DFT results

Ca3BiO3Cl3 [Pnma]
functional: r²SCAN shifted to the HSE06 gap
index of refraction for a-polarized light (589 nm): 1.91
n_b(589 nm): 1.91
refractive index along the c axis at 589 nm: 1.89

triclinic HgNiPaSe3 [P-1, no. 2]
functional: r²SCAN+rVV10
electron effective mass m*: 3.10 m₀